Calculated properties

According to PBEsol on r²SCAN+rVV10 geometries, a free-standing ZrO2 slab (parent phase: cubic Fm-3m, orientation: (111), cation layers: 8) (bare, held to its symmetry) (remark: not checked against measurements) has an energy of the crystal that it was cut from relative to the bulk monoclinic (P21/c) phase of 143.3 meV per cation.
At the ωB97X-D3(BJ) level, the product complex of the gas-phase protolysis Ru(EtCp)(dmpd) + N2H4 → Ru(NH2NH)(EtCp) + Hdmpd (singlet; Hdmpd: 2,4-dimethyl-1,3-pentadiene, dmpd: 2,4-dimethylpentadienyl) shows a Ru-C distance (bond that the reaction breaks) of 2.14 Å, a Ru-C Mayer bond order (bond that the reaction breaks) of 1.32, a H-N distance (bond that the reaction breaks) of 2.89 Å, a H-N Mayer bond order (bond that the reaction breaks) of 0.00, a Ru-N distance (bond that the reaction forms) of 2.04 Å and a Ru-N Mayer bond order (bond that the reaction forms) of 1.28.
At the r²SCAN+rVV10 level, a pseudomorphic Co overlayer on Fe(100) (3 monolayers) shows a work function of 4.09 eV, a shortest distance from the first layer to substrate Fe of 2.43 Å, a Bader charge per atom of the first layer of -0.14 e, a magnitude of the top layer's Hirshfeld spin moment per atom of 2.03 μB and a top layer's d-band centre relative to the Fermi level of -1.85 eV.
According to r²SCAN+rVV10, one CO2 molecule in OSG (SiCOH) with two methyl groups per three Si atoms (modeled as Si27C18O45H54) (at one cell's bottleneck, centred 2.02 Å from the nearest atom of the undisturbed glass, closest contact O to H 2.14 Å) (remark: the glass is a bond-switching model) has a length of the hop over the barrier of 2.9 Å, a largest net move of an atom of the glass in the hop over the barrier of 1.0 Å, a barrier of that single hop from its shallower side (at coarser settings) of 0.09 eV and a barrier of that single hop from its deeper side (at coarser settings) of 0.47 eV.
At the HSE06 on r²SCAN geometries level, an In atom (bonded to 4 O and 1 H; to 5 O without the defect; 2.12 Å from the defect) at interstitial H (charge -1; as H on metal; nearest metals Zn at 1.6 Å, In at 2.1 Å, Zn at 2.1 Å, Ga at 3.0 Å and In at 3.2 Å) in InGaZnO4 in a low-density amorphous state at 4.75 g/cm³ (remark: such values missed their lab check, which had only other elements; a learned potential made the glass; usually not the lowest form at this charge) shows a quadrupole coupling C_Q of ¹¹⁵In of -169 MHz.
At the HSE06 on r²SCAN geometries level, an O atom (bonded to 2 In, 1 Ga and 1 Zn; 2.71 Å from the defect) at an O vacancy holding one H (charge +1; as H on metal; the missing O was bonded to 2 Ga and 1 Zn; nearest metals Ga at 1.8 Å, Zn at 2.1 Å, Ga at 2.3 Å, Zn at 2.9 Å and In at 3.2 Å) in amorphous In-Ga-Zn oxide (In:Ga:Zn = 2:1:2) (remark: such values missed their lab check; a learned potential made the glass) shows a quadrupole coupling C_Q of ¹⁷O of -2.69 MHz.
According to PBE0-D3(BJ)//ωB97X-D3(BJ), the gas-phase dissociative ionization e⁻ + ICl → I + Cl⁺ + 2 e⁻ (remark: not checked against measurements) has a thermochemical threshold energy at 0 K of 15.10 eV.
According to r²SCAN+rVV10, the reaction [C4H9S]* + HfCp(NMe2)3 → NMe2* + [C4H9S]Hf(C5H5)(NMe2)2* (HfCp(NMe2)3 = (cyclopentadienyl)tris(dimethylamido)hafnium) at a full inhibitor layer of diethyl sulfide (bound by Et2S → C4H9S* + ½ H2; 2.7 per nm²) on pristine Cu(111) (1.48 nm² cell) (remark: an unconfirmed saddle) has a reacting Hf-S distance at the transition state of 2.85 Å, a reacting Hf-N distance at the transition state of 3.29 Å and a reacting N-Cu distance at the transition state of 2.01 Å.
At the r²SCAN+rVV10 level, WCl5 adsorbed on a full inhibitor layer of acetylacetone (enol) (bound by Hacac + NH2* → C5H7O2* + NH3; 3.4 per nm²), less one molecule per cell, on amorphous Si3N4 film surface with NH2 and NH site densities of 4.3 and 4.3 nm⁻², respectively (1.16 nm² cell) (remark: one patch of a glass that a learned potential made; the slab has a lower form) shows a shortest distance from the molecule's W to an inhibitor's O of 1.97 Å, a height of the precursor's W above the undisturbed layer's top heavy atom of 0.7 Å and a net Bader charge of the adsorbed molecule of -0.19 e.
At the LC-ωPBE-D3(BJ)/SMD//B3LYP-D4 level, the cleavage of the Si–H bond in the silicon cluster model SiH2(SiH3)–H by HF in aqueous solution (3 further explicit waters, etchant at 1 mol/L, direct path with no adduct) (remark: this method missed its lab check) shows a Gibbs energy of the reactant complex relative to the separated reactants (25 °C) of 26.5 kJ/mol, a Gibbs energy of the transition state relative to the separated reactants (Si-F forms, Si-H breaks and 4 H transfers, 25 °C) of 90.6 kJ/mol and a Gibbs energy of the product complex relative to the separated reactants (25 °C) of -34.5 kJ/mol.
At the r²SCAN+rVV10 on rev-vdW-DF2 geometries level, an ordered monolayer of the carboxylic acid C13H10O2 (R-COOH → RCOO* + ½ H2, R = biphenyl-4-yl) on clean ruthenium (0001) surface (remark: not checked against measurements; a small difference, which magnifies errors) shows a reaction energy per added molecule (on going from 3.17 to 3.97 per nm², negative if favourable) of -2.8 eV and a reaction energy per added molecule (on going from 3.97 to 4.54 per nm², negative if favourable) of -2.3 eV.
According to PBEsol ΔSCF on r²SCAN+rVV10 geometries, a surface Hf atom (bonded to 5 O and F, and to Cl of the adsorbate; 3.2 Å below the adsorbate-free surface's top heavy atom) beside reacted MoO2Cl2 (split into ClMoO2 (on Hf and O) and Cl (on Hf)) on a-HfO2 with F coverage of 6.7 nm⁻² (coverage 0.84 per nm²) (remark: its lab check passed, but had no case like this; one small patch, and a learned potential made the glass; the surface is metastable, as it has a lower form; its calibration, in a metal, may not carry over; other products may be lower; less sure for a transition metal in a compound) has a core-level Hf 4f7/2 binding energy (from the vacuum level of the adsorbate-free surface, calibrated to one measured line) of 21.78 eV.
According to PBEsol on HSE06 geometries, the model's only Zr atom bonded to eight O in the amorphous ZrO2 in a stack of ZrO2-on-SiO2 dielectric stack on the (001) surface of silicon (remark: atoms' shifts narrowly missed their lab check; one small model of the interface) has an initial-state Zr 3d binding-energy shift (relative to the mean line inside the amorphous ZrO2) of 0.32 eV.
At the harmonic transition-state theory on rev-vdW-DF2 level, the reaction TiCp2* → Ti(Cp)* + (Cp)* on Si-terminated C54-TiSi2(111) (remark: this method missed its lab check on barriers; the surface itself rearranges; DFT didn't follow the whole path) shows a log10 of the backward rate constant in s⁻¹ (300 °C, per site at unit coverages) of -1.2.
According to r²SCAN+rVV10, single Pt atom on unsupported graphene with a six-carbon hole (one ring) functionalized with H, one per rim atom on all 6 rim atoms (where it lands, in a periodic sheet of 72 atoms) has a work function (on the atom's side) of 4.19 eV.
At the r2SCAN level, an O atom (bonded to 1 In and 3 Zn; 3.47 Å from the defect) at interstitial H (charge -1; as a hydroxyl; nearest metals In at 2.4 Å, Zn at 2.5 Å, Zn at 2.6 Å, Zn at 2.8 Å and Zn at 2.9 Å) in a-InZnO (In:Zn = 1:3) (remark: not checked against measurements; a learned potential made the glass; it may ionize in a larger cell; metals trap two of the electrons, and in HSE06 such forms are almost never as stable as charge +1; includes a lasting rearrangement of the glass; without the cell's charged background, about 0.2 eV higher per unit of positive charge; with the core hole its sign may differ) shows an initial-state O 1s binding-energy shift (relative to its element's mean in the defect-free film) of 0.28 eV and an initial-state O 1s binding-energy shift (relative to the same atom without the defect) of 0.31 eV.
At the r²SCAN+rVV10 with HSE06 band edges level, the molybdenum interstitial (Mo_i) in h-BN (remark: a lower state may be missing; such peaks were too low in GaN) shows an emission peak if radiative (electron capture at charge +1) of 2.52 eV.
At the PBEsol level, interstitial F at the 1/2⟨111⟩ screw dislocation in Mo (Im-3m) (Burgers vector 1/2⟨111⟩, line along ⟨111⟩, one defect per 8.1 Å of line) shows a distance from F to its nearest atom (at the core) of 2.16 Å, a Löwdin charge of F (at the core) of -0.37 e, a distance of its best site from the core's centre of 1.5 Å and an excess Voronoi volume of its best site in the clean core of 2.8 %.
According to transition-state theory on r²SCAN+rVV10, the reaction [C4H10O3Si]H* + RuO4 → [C4H10O3Si]RuO3(OH)* at a full inhibitor layer of butyltrihydroxysilane (bound by Si(nBu)(OH)3 → SiC4H11O3* + H*; 2.8 per nm²), less one molecule per cell, on methylated a-SiO2 representing SiOCH, with surface densities of 2.8 nm⁻² for Si-CH3 and 1.4 nm⁻² for OH (1.45 nm² cell, gas at 10 Pa) (remark: not checked against measurements; an unconfirmed saddle; one patch of a glass that a learned potential made; the product can fall back, so it assumes a further step that takes 1 s; the slab may have a lower form; with estimated vibrations) has a log10 of the net rate per site in s⁻¹, ignoring competing reactions (150 °C) of -17.2, a log10 of the net rate per site in s⁻¹, ignoring competing reactions (250 °C) of -16.4 and a log10 of the net rate per site in s⁻¹, ignoring competing reactions (350 °C) of -15.8.
According to rev-vdW-DF2, Ir2Si (Pnma) (remark: not checked against measurements) has a harmonic free energy of formation at 200 °C of -0.441 eV/atom, a harmonic free energy of formation at 300 °C of -0.442 eV/atom and a harmonic free energy of formation at 400 °C of -0.443 eV/atom.
At the optB88-vdW on rev-vdW-DF2 geometries level, an ordered monolayer of the carboxylic acid C12H24O2 (R-COOH → RCOO* + ½ H2, R = undecyl) on clean cobalt (0001) surface (3.81 molecules per nm², 1 per cell) (remark: not checked against measurements; noisy by about 0.05 eV) shows a work function of the uncoated surface of 5.23 eV.
According to rev-vdW-DF2, graphene-supported Mo_4 cluster (unreacted with the surface) (remark: the same calculation in r2SCAN+rVV10 missed its lab check) has an energy of the heaped or upright form less the flat-lying form of -0.68 eV.
According to ωB97M-V//r²SCAN+rVV10, the reaction [C4H9S]* + MoO2Cl2 → Cl* + [C4H9S]MoO2Cl at a full inhibitor layer of butanethiol (bound by BuSH + OH* → C4H9S* + H2O; 3.1 per nm²) on a-Ta2O5 (4.7 OH/nm²) (1.27 nm² cell) (remark: not checked against measurements; an unconfirmed saddle; one patch of a glass that a learned potential made; the slab has a lower form) has a transition-state energy (relative to the separated reactants) of -0.44 eV and an activation barrier (from the adsorbed state) of 0.58 eV.
At the rev-vdW-DF2 level, the reaction H2O* + I* → HI* + OH* on W(110) (remark: this method missed its lab check) shows an activation barrier from the separately adsorbed reactants of 1.19 eV.
According to RPBE//r²SCAN+rVV10, the etch step F2(g) → F (on a further Si and a further Si) + F (on its neighbour Si), with the surface's Si-Si parted (the first reaction of F2 near the Ge-Si dimer bond of (*Si)2(*SiF)GeF; Ge in place of the reacting Si atom) on Si(100)-(2×1) slab fully F-capped at the dimers, one F per dimer atom (1.18 nm² cell) (remark: r2SCAN+rVV10 missed its lab check on barriers; another bond may react more easily) has an activation barrier (from the adsorbed state) of 0.10 eV, a transition-state energy (relative to the separated reactants) of 0.35 eV, a reverse barrier of 5.22 eV and an overall barrier (largest rise from any state to a later one) of 0.35 eV.
At the ωB97M-V//ωB97X-D3(BJ) level, the abstraction reaction SiHCl3 + H → SiHCl2 + HCl in the gas phase (remark: this method missed its lab check on activation energies) shows an activation enthalpy at 298 K (from separated reactants, doublet path) of 77.0 kJ/mol.
According to transition-state theory on r²SCAN+rVV10, the reaction Si-C + HF → Si-F + H-C of one molecule with one Si-C bond in amorphous Si-O-C network in which 9% of the atoms are C and none are H (model stoichiometry Si42C10O64) (at one 2.05 Å bond picked for a low transition state, with the attacked Si bonded to 2 O and 2 C, and the leaving C to 4 Si at angles of 100°, 101° and 113° to the bond) (remark: not checked against measurements; the glass is a bond-switching model; may be several orders of magnitude too high; no tunnelling or back reaction) has a log10 of the rate constant in s⁻¹ (once the molecule is beside the bond, 25 °C) of -8.6 and a log10 of the rate per bond in s⁻¹ (in equilibrium with the gas at 1 bar, 25 °C) of -8.9.
According to HSE06, a Si atom (bonded to 1 O at 1.70 Å and 2 Si at 2.42 to 2.43 Å; 0.0 Å from the defect's centre; 0.1 Å into the Si from the Si/SiO2 interface at the channel's lower face) at a Si dangling bond (backed by two Si and one O) (charge -1; 0.1 Å into the Si from the Si/SiO2 interface at the channel's lower face) in a stack of HfO2-on-SiO2 dielectric stack on the (001) surface of silicon (remark: one small model of the interface) has an intrinsic-atomic-orbital (IAO) charge of Si (ground state) of 0.20 e.
According to scalar-relativistic r²SCAN, a two-atom system of uncharged Kr and Cd in free space (lowest electronic state found, positive if the Cd end is positive) has a dipole moment (1.3 Å apart) of -3.97 D, a dipole moment (1.4 Å apart) of -4.27 D, a dipole moment (1.5 Å apart) of -4.50 D, a dipole moment (1.6 Å apart) of -4.63 D, a dipole moment (1.8 Å apart) of -4.59 D and a dipole moment (2 Å apart) of -4.22 D.
According to RPBE on r²SCAN+rVV10 geometries, a single Ca adatom on free-standing monolayer h-BN with an H-terminated six-atom ring vacancy (6 rim atoms, one H each) (remark: not checked against measurements) has a barrier to pass through the sheet from where it lands of 1.47 eV.
According to LAK on r²SCAN geometries, a Ga atom (bonded to 5 O at 1.88 to 2.03 Å) in amorphous In-Ga-Zn oxide (In:Ga:Zn = 4:1:1) (defect-free, quenched sample 4) (remark: such values missed their lab check; a learned potential made the glass; the sign means little, as η is near 1) has a quadrupole coupling C_Q of ⁷¹Ga of -18.7 MHz.
According to r²SCAN with HSE06 band edges, the tantalum interstitial (Ta_i) in AlAs (remark: a lower state may be missing; spin-orbit coupling matters here, and is left out; less sure for a partly filled d or f shell) has a transition level above valence band (+2/+1) of 1.12 eV, a transition level below conduction band (+2/+1) of 0.96 eV, a transition level above valence band (+1/0) of 1.61 eV and a transition level below conduction band (+1/0) of 0.48 eV.